formula	system	functional	remark	C_Q (e²qQ/h) of ¹⁷O [MHz]	asymmetry parameter η of the electric field gradient tensor
non-crystalline InGaZnO₄ formed by cooling at 270 kelvin per picosecond	O atom (bonded to 2 In, 1 Ga and 1 Zn; 2.80 Å from the defect) at an O vacancy holding one H (charge -1; as H on metal; the missing O was bonded to 2 In and 2 Zn; nearest metals Zn at 1.9 Å, In at 2.0 Å, In at 2.5 Å, Zn at 2.8 Å and In at 3.5 Å)	r²SCAN	such values missed their lab check; a learned potential made the glass; metals trap two of the electrons, and in HSE06 such forms are almost never as stable as charge +1; includes a lasting rearrangement of the glass; the sign means little, as η is near 1	2.55	0.97